Simulation summary

## tetragonal Cu3Sc3SiSe8 (space group P-4, No. 81)
PET-OMAD-S (machine-learned potential) results
remark: without LO-TO splitting
top optical phonon: 404 cm-1

## trigonal As2Se3 (space group P-3m1, No. 164), under biaxial strain of +1.6% in the (0001) plane
SevenNet-l3i5+D3(BJ) (machine-learned potential) results
remark: without LO-TO splitting
top optical phonon: 259 cm-1

## orthorhombic ZnCd4SeTe4 (space group Imm2, No. 44)
AM05 results
remark: without LO-TO splitting
top optical phonon: 197 cm-1

## monoclinic Ca2HfZrP4 (space group P2/m, No. 10)
PET-OMat-S (machine-learned potential) results
remark: without LO-TO splitting
top optical phonon: 322 cm-1

## rhombohedral WB2 (space group R-3m, No. 166)
HSE06 hybrid DFT results
remark: without LO-TO splitting
top optical phonon: 929 cm-1

## trigonal InGa4AlN6 (space group P3m1, No. 156)
DFT (PBEsol) results
remark: without LO-TO splitting
top optical phonon: 760 cm-1

## tetragonal Ru3RhSn8 (space group P422, No. 89)
r2SCAN meta-GGA results
remark: without LO-TO splitting
top optical phonon: 231 cm-1

## L12 TiNi3 (space group Pm-3m)
HSE12s results
remark: without LO-TO splitting
top optical phonon: 277 cm-1